Within rev-vdW-DF2, orthorhombic WTaCN (Pmm2) (uniaxially strained by -1.5% along [001]) is found to have an average volume per atom of 10.5 Å3/atom.
Within GFN1-xTB (tight binding), SiGe (P63/mmc) is found to have an average volume per atom of 18.6 Å3/atom.
Within PBE+D3(BJ), monoclinic SnSSe (P2/m) (ε = +3% along [001], all other strain components zero) is found to have an E(ε) − E(0) of 7.222 meV/atom and a stress along the uniaxial loading direction (positive for tension) of 3.105 GPa.
Within DFT-PBEsol, tetragonal ZrSiC₂ (P4/mmm) is found to have an average volume per atom of 11.1 Å3/atom.
A sheet of ordered InSe₀.₅S₀.₅ was studied in WC (remark: doubtful), where its electron affinity equals 4.57 eV.
tetragonal PdPtFe₂ (P4/mmm) (ferromagnetic) was studied in PW91, where its magnetic moment equals 1.61 μ_B/atom.
Within HSEsol, rhombohedral ZrBa₄O₆ (R3̄c) is found to have a computed bandgap of 4.54 eV.
GaAlPSb (Pmm2) (+2% biaxial strain in the (010) plane) was studied in DFT (LDA), where its average volume per atom equals 24.5 Å3/atom.